First-principles data

Compound	System	Functional	Remark	Energy position of peak 5 of 6 in the O K-edge X-ray absorption near-edge structure [eV]	Energy position of peak 6 of 6 in the O K-edge X-ray absorption near-edge structure [eV]
amorphous InGaZnO4 of low density (4.75 g/cm³)	O atom (neighbours Zn at 2.03 Å (which has 5 O), In at 2.04 Å (4 O), In at 2.13 Å (5 O); 2.52 Å from the defect) at an O vacancy (charge +2; the missing O was bonded to 3 In; nearest metals In at 2.2 Å, In at 2.3 Å, In at 2.6 Å, Ga at 3.3 Å and Zn at 3.7 Å), 1 eV broadening, energy scale calibrated to ZnO's measured peak	r2SCAN with a full core hole	such values missed their lab check; a learned potential made the glass; includes a lasting rearrangement of the glass	543.1	546.7